DFT results

| Formula | Case | Functional | Remark | E(q) − [E(q+1) + E(q−1)]/2 (positive means charge state q is never stable) [eV] |
|---|---|---|---|---|
| amorphous form of InGaZnO$_{4}$ | O vacancy (charge +1; the missing O was bonded to 1 Ga and 2 Zn; nearest metals Zn at 1.8 Å, Ga at 1.8 Å, Zn at 2.3 Å, Zn at 2.6 Å and Zn at 3.2 Å) | HSE06 | not checked against measurements; a learned potential made the glass; it may ionize in a larger cell | 0.73 |